Compound, Space group, Method, Remark, Formation enthalpy [eV/atom]
CaY2SnO6, R3, HSE06, -, -2.97
Ga3Al2N4Sb, Cm, HSE06, doubtful: it includes the strain energy of another functional's geometry, -0.48
LiTlSSe, Cc, HSE06, -, -0.72
WMoRh2, P4/mmm, PET-OMat-S (machine-learned potential), -, -0.17
TiV3Mo2Ru2N4, C2, PET-MAD-S 1.6 (machine-learned potential), -, -0.62
KAg3SnSe4, P-43m, HSE06, doubtful: it includes the strain energy of another functional's geometry, -0.44
Ag2Sb2SeS5, Cm, mBEEF, -, 0.01
PdAg4Sn, C2/m, GGA-PBEsol, -, -0.11
Cd2Zn3S4Se, R3m, r²SCAN+SOC, -, -0.88
SrFe2F6, P-31m, r²SCAN, -, -2.90
LaCuZn2Al, Imm2, HSE06, doubtful: it includes the strain energy of another functional's geometry, -0.36
Hg3Zn3SeTe5, P3m1, GGA-PBEsol, -, -0.25
V3Mo3Sb2, R32, GGA-PBEsol, -, -0.17
TaMo4CN4, P3m1, SevenNet-0 (machine-learned potential), -, -0.45
KGaSe2, I-42d, MS-PBEl, -, -0.94
La4SnP, P4/mmm, r²SCAN, -, -0.83
SrSn3Se4, Cmmm, PBEsol+SOC, doubtful: it includes the strain energy of another functional's geometry, -0.82
Ti2CoAl3, R-3m, GGA-PBEsol, -, -0.43
Ta3WN4, P-6m2, PET-MAD-S 1.6 (machine-learned potential), -, -1.04
Zr2InN, R3m, HSE06, doubtful: it includes the strain energy of another functional's geometry, -1.17
Li2ThGeSeS3, Pm, r²SCAN, -, -1.40
Sr2ZnN2, C2/m, r²SCAN+D3(BJ), -, -0.66
Cs2TaOBr4Cl, I4mm, MACE-MPA-0 (machine-learned potential), -, -1.82
VNbMo4, P-3m1, HSE06, -, -0.10
Sn2S3Se, P-3m1, r²SCAN, doubtful: it includes the strain energy of another functional's geometry, -0.49
Al5As4Sb, I-4m2, optB86b-vdW, doubtful: it includes the strain energy of another functional's geometry, -0.40
Ba3TiZr2O9, P-3m1, GGA-PBEsol, -, -3.33
Mn2SiSe4, Cmmm, r²SCAN+rVV10, -, -0.68
NbGaN2, P3m1, MS-PBEl, -, -0.32
ZrAuIn, P63/mmc, GGA-PBEsol, -, -0.48
Hf2TiSe6, R-3, HSE06+D3(BJ), -, -1.43
TaVSi2, P2/m, TM, -, -0.40